With PBEsol, we obtain for a 2D slab of InGa5Se6 a mean in-plane Young's modulus of the sheet of 66.93 N/m.